First-principles data

Ru2TiGe in Fm-3m was studied in BLYP, where its volume equals 14.7 Å³/atom. antiferroelectric potassium cyanide was studied in MS2, where its volume equals 22.6 Å³/atom.